SrAu₂S₂ (I4₁/amd, tetragonal); r2SCAN+rVV10; volume: 24 Å³/atom
stannous bromide (Pnma, orthorhombic); r2SCAN+rVV10; volume: 31 Å³/atom